V5Pd (space group Cmmm), at 3 GPa
functional: r²SCAN
longest Pd–neighbour distance in the first coordination sphere: 2.985 Å
volumetric strain: -1.438 %

Sr4B2O6BrCl (space group P3m1), on the lattice of Ba4B2O6BrCl
functional: r²SCAN
avg. NN distance rNN: 2.001 Å
mean first-shell distance at the Sr site: 2.721 Å

HfSnTe4 (space group P3m1)
functional: r2SCAN+D3(BJ)
remark: without LO-TO splitting
top zone-centre optical mode: 198 cm^-1

MgZn6In (space group P-6m2)
functional: PBEsol
frequency of the lowest Γ-point optical mode (negative values denote imaginary frequencies): 32.45 cm^-1

Pb5SnTe6 (space group C2/m)
functional: PBEsol
formation energy from the elements: -0.36 eV per atom

Au2NiIn (space group I-4m2), on the lattice of Au2AgIn
functional: r2SCAN+rVV10
total magnetic moment per atom: 0.00 μB/atom

MnW3B8 (space group Fmmm)
functional: r2SCAN+rVV10
remark: not the ground state
formation energy from the elements: -0.16 eV per atom

HfZrSe2Te2 (space group C2/m), -1.6% biaxial strain in the (100) plane
functional: r2SCAN+D3(BJ)
longest Hf–neighbour distance in the first coordination sphere: 2.861 Å
εzz (z normal to the (100) plane): 0.715 %

NbRuPdCu (space group Pmmm)
functional: TM
D(E) averaged from about 0.2 eV below to about 0.2 eV above EF: 0.276 states/eV per atom
Fermi velocity averaged over the Fermi surface: 4.411 10⁵ m/s

WPt2 (space group Immm), -0.75% uniaxial strain along [100]
functional: SCAN+rVV10
volume per atom: 14.6 Å³ per atom

Sr4Ti3O10 (space group I4/mmm), +0.5% biaxial strain in the (001) plane
functional: r²SCAN
a: 3.924 Å
c lattice constant: 28.05 Å
mass per unit volume: 5.028 g/cc
avg. NN distance rNN: 2.108 Å
shortest Ti–X distance (X in the first shell): 1.939 Å
longest Ti–neighbour distance in the first coordination sphere: 1.984 Å
lab value: unstrained Sr4Ti3O10 (Ruddlesden-Popper n=3, I4/mmm): a = 3.9 Å

FeGa2Si (space group P63/mmc)
functional: r²SCAN
frequency of the lowest Γ-point optical mode (negative values denote imaginary frequencies): 96.63 cm^-1